formula; case; method; remark; result
ferroelectric orthorhombic phase of HfO2 with 50% Zr on cation sites, the dopants filling neighbouring cation layers perpendicular to [010] one after another; stress-free Hf16Zr16O64 supercell, uniform ferroelectric switching through the tetragonal phase; PBEsol; not checked against measurements; "switching barrier 59.6 meV per formula unit; energy of the reversed state relative to the start, with the dopants left in place 0.0 meV per formula unit; spontaneous polarization (half the charge switched along c) 54.3 μC/cm²"
wurtzite Al0.75Sc0.25N with Mg on 12.5% of the cation sites and compensating vacancies on 4.17% of the N sites; stress-free, one quasi-random Al30Sc12Mg6N46 cell, lowest unconstrained path found for polarization reversal in 48 formula units; r2SCAN+rVV10; not checked against measurements; switching barrier 34.0 meV per formula unit
polar orthorhombic (Pca21) Hf0.5Zr0.5O2 with Fe on 18.8% of the cation sites and compensating vacancies on 4.69% of the O sites; stress-free, one quasi-random Hf13Zr13Fe6O61 cell, lowest unconstrained path found for polarization reversal in 32 formula units; r2SCAN+rVV10; "not checked against measurements; the path passes a structure below both polar states; the saddle is unconfirmed"; switching barrier 25.4 meV per formula unit
aluminum- and scandium-doped Pca2_1 Hf0.5Zr0.5O2 with the two dopants on 6.25% and 6.25% of the cation sites respectively and 3.12% of the O sites vacant for charge compensation; zero stress, one Hf14Zr14Al2Sc2O62 SQS supercell, coherent switching, oxygen moving across the cation planes, Pbcm pathway; r2SCAN+rVV10; "not checked against measurements; a more distorted form of the stress-free polar phase is lower"; "switching barrier 133.7 meV per formula unit; energy of the reversed state relative to the start, with the dopants left in place 13.5 meV per formula unit; spontaneous polarization (half the charge switched along c) 74.0 μC/cm²"
chromium-doped ZrO2 in the polar Pca2_1 phase, Cr on 12.5% of cation sites with compensating V_O on 3.12% of O sites; stress-free cell, one SQS of composition Zr28Cr4O62, uniform +P to -P reversal, polar ↔ spacer layers; PBEsol; not checked against measurements; "switching barrier 68.5 meV per formula unit; energy of the reversed state relative to the start, with the dopants left in place 36.9 meV per formula unit; spontaneous polarization (half the charge switched along c) 43.2 μC/cm²"
wurtzite ZnO containing 66.7 at.% magnesium relative to total cations; cell relaxed to zero stress, single Mg32Zn16O48 SQS, lowest-energy polarization inversion path found with no imposed uniformity, 48 f.u.; r2SCAN; "not checked against measurements; the path passes a structure below both polar states; its saddle is one of uniform reversal"; switching barrier 22.2 meV per formula unit
strontium-doped ZrO2 in the polar Pca2_1 phase, Sr on 3.12% of cation sites with compensating V_O on 1.56% of O sites; (111) epitaxial film, biaxial strain of 0%, alloy modelled by one Zr31SrO63 SQS, spatially uniform switching via a tetragonal structure; r2SCAN+rVV10; not checked against measurements; "switching barrier 39.7 meV per formula unit; energy of the reversed state relative to the start, with the dopants left in place 26.3 meV per formula unit; spontaneous polarization (half the charge switched along c) 48.3 μC/cm²; spontaneous polarization (normal to the film) 28.1 μC/cm²"
Pca2₁ ZrO2; (111) film at +1% in-plane biaxial strain, single-domain switching, cross-plane oxygen motion through Pbcm; HSE06 on r2SCAN+rVV10 geometries; not checked against measurements; switching barrier 174.1 meV per formula unit
polar orthorhombic (Pca21) HfO2 with Sn on 12.5% of the cation sites; cell relaxed to zero stress, single Hf28Sn4O64 SQS, lowest-energy polarization inversion path found with no imposed uniformity, 32 f.u.; r2SCAN; "not checked against measurements; the saddle is unconfirmed"; switching barrier 22.8 meV per formula unit
polar orthorhombic (Pca21) Hf0.5Zr0.5O2 with Ti on 6.25% of the cation sites; uniform cation-plane-crossing switching path through Pbcm (oxygen crosses), (001) film, ε_biax = 0%, one quasirandom Hf15Zr15Ti2O64 cell; PBEsol; not checked against measurements; "switching barrier 140.6 meV per formula unit; energy of the reversed state relative to the start, with the dopants left in place 0.2 meV per formula unit; spontaneous polarization (half the charge switched along c) 67.9 μC/cm²"
polar orthorhombic (Pca21) HfO2 with Ti on 6.25% of the cation sites; film orientation (001), -1% biaxial strain, single quasi-random Hf30Ti2O64 supercell, lowest unconstrained path located for switching 32 formula units; LDA; not checked against measurements; switching barrier 32.9 meV per formula unit
wurtzite Al0.75Sc0.25N containing 2.08 at.% lanthanum relative to total cations; zero stress, single Al35Sc12LaN48 SQS, homogeneous polarization switching via the nonpolar h-BN-like phase; r2SCAN+rVV10; not checked against measurements; "switching barrier 143.4 meV per formula unit; energy of the reversed state relative to the start, with the dopants left in place 12.8 meV per formula unit; spontaneous polarization (half the charge switched along c) 116.7 μC/cm²"